{"compound": "ScGe₂InSe₅", "space_group": "P3m1, No. 156", "method": "r2SCAN+rVV10", "heat of formation [eV per atom]": -0.77}
{"compound": "TiHf₃S₅Se₃", "space_group": "P3m1, No. 156", "method": "rVV10", "heat of formation [eV per atom]": -1.46}
{"compound": "V3Mn6Al2Ga", "space_group": "Immm", "method": "SevenNet-0 (machine-learned potential)", "heat of formation [eV per atom]": -0.30}
{"compound": "Pt₆CuSb", "space_group": "Fm3̄m, No. 225", "method": "PET-OMat-S (machine-learned potential)", "heat of formation [eV per atom]": -0.16}
{"compound": "Pb4SSe2Te", "space_group": "Pmm2", "method": "PBEsol", "heat of formation [eV per atom]": -0.47}
{"compound": "Ba₂Sr₂Ti₂Se₅S₃", "space_group": "P1, No. 1", "method": "SCAN+rVV10", "remark": "doubtful: it includes the strain energy of another functional's geometry", "heat of formation [eV per atom]": -1.98}
{"compound": "TaV₃", "space_group": "Fm3̄m, No. 225", "method": "OFR2", "heat of formation [eV per atom]": 0.05}
{"compound": "Ti₃Ag₂NiGaAl₂", "space_group": "Amm2, No. 38", "method": "r2SCAN+rVV10", "heat of formation [eV per atom]": -0.29}